First-principles data

When near-interface Ga vacancy in a pseudomorphic Al0.5Ga0.5N/GaN(0001) heterostructure (1.6 Å into GaN from interface 2, N-face GaN (000-1) / Al0.5Ga0.5N, 4-fold N coordination) is calculated with HISS (remark: one site in one model; the same calculation in HSE06 missed its lab check), the effective correlation energy U for defect charge q = -1 is 0.47 eV and the effective correlation energy U for defect charge q = -2 is 0.49 eV.
When a missing selenium atom (V_Se) in 2H-WSe2 (total magnetization (μB): 0 for q = 0, 1 for q = -1) is calculated with DD-r2SCAN, the (0/-) level relative to the valence band maximum is 1.13 eV and the (0/-) level's depth below the conduction band minimum is 0.32 eV.